According to r2SCAN+rVV10 with independent particles and HSE06's gap, at 589 nm, Ba1 Bi1 I1 O2 in Cmcm (gap: HSE06, wavelength: 589, thickness: 500) has an index of refraction at λ = 589 nm (if hν is below the direct bandgap) of 2.19 and an optical birefringence at λ = 589 nm (provided ħω is below the direct bandgap) of 0.112.

At the DFT-r2SCAN level, Ge1 Sr1 Zn1 in P-6m2 shows a cell volume per atom of 24.7 Å³ per atom.

According to DFT-PBE, Li1 O2 Ta1 in P6$_{3}$/mmc has a crystallographic density D$_{x}$ of 9.39 g/cm^3 and a cohesive energy E$_{c}$ of 6.36 eV per atom.

According to DFT-r2SCAN, Mn3 Rb2 Te4 in Ibam has a cell volume per atom of 34.0 Å³ per atom.